First-principles data

isolated neutral N–Bi atom pair, lowest electronic state found, classical scattering, repulsive part of the potential, vs. center-of-mass energy by scalar-relativistic PBE0 (remark: not checked against measurements) → diffusion cross-section Q⁽¹⁾ at E = 100 eV 3.31 Å², diffusion cross-section Q⁽¹⁾ at E = 300 eV 1.96 Å², diffusion cross-section Q⁽¹⁾ at E = 1000 eV 0.980 Å², diffusion cross-section Q⁽¹⁾ at E = 3000 eV 0.461 Å²